Calculated properties

Zn5S2Se2Te(1 0 0) surface (Imm2), 6.0 Å film by PET-OMAD-S (machine-learned potential) → surface formation energy 0.42 J m-2
D019 Mg3Cd(0001) surface, 5.1 Å film by RPBE → surface formation energy 0.61 J m-2
LiCuS (P63/mmc), (11-20) surface, 5.8 Å film by r²SCAN → surface formation energy 0.66 J m-2
Mg3ZnO4(11-20) surface (R-3m), 4.5 Å film by rigid-ion Morse (force field) → surface formation energy 2.03 J m-2
AlB2N3 (I-4m2), (100) surface, 4.1 Å film by PET-OMAD-S+D3(BJ) (machine-learned potential) → surface formation energy 2.89 J m-2
NaScHgCd (P4mm), (110) surface, 4.9 Å film by GGA-PBEsol → surface formation energy 0.72 J m-2
MgSc2Al(1 1 0) surface (Fm-3m), 7.3 Å film by GGA-PBE (remark: doubtful: it includes the strain energy of another functional's geometry) → surface formation energy 1.24 J m-2
marcasite-type ruthenium diphosphide(1 0 0) surface, 10.2 Å film by GGA-PBEsol → surface formation energy 2.74 J m-2